DFT results

GGA-PBEsol run on rock-salt hafnium nitride (Fm-3m), (001) surface, d_slab = 13.5 Å finished: near-Fermi-level density of states (DOS, window half-width ≈ 0.2 eV) = 0.278 states/eV per atom
GGA-PBEsol run on LaTiSi2 (Pmn21), (100) surface, 9.3 Å film finished: near-Fermi-level density of states (DOS, window half-width ≈ 0.2 eV) = 0.764 states/eV per atom
GGA-PBEsol run on CoNiSi2 (P21), (001) surface, d_slab = 13.3 Å finished: near-Fermi-level density of states (DOS, window half-width ≈ 0.2 eV) = 0.475 states/eV per atom
r²SCAN run on Ni3Sn4 (C2/m), (001) surface, d_slab = 15.0 Å finished: near-Fermi-level density of states (DOS, window half-width ≈ 0.2 eV) = 0.518 states/eV per atom
GGA-PBE run on O4RhRu (P21/c), (001) surface, d_slab = 10.3 Å finished: near-Fermi-level density of states (DOS, window half-width ≈ 0.2 eV) = 0.497 states/eV per atom
GGA-PBE run on ordered W0.5Mo0.5Si2 (C2/m), (100) surface, d_slab = 15.6 Å finished: near-Fermi-level density of states (DOS, window half-width ≈ 0.2 eV) = 0.277 states/eV per atom
DFT-LDA run on Si4TiV (P2/c), (001) surface, d_slab = 8.7 Å finished: near-Fermi-level density of states (DOS, window half-width ≈ 0.2 eV) = 0.591 states/eV per atom
DFT-LDA run on CGeSiSn (P3m1) finished: near-Fermi-level density of states (DOS, window half-width ≈ 0.2 eV) = 0.075 states/eV per atom